We ran DFT-HSE06 on In1 Pd3 Sn2 (space group P-6m2) (remark: doubtful: it includes the strain energy of another functional's geometry) and found that its formation energy is -0.59 eV per atom.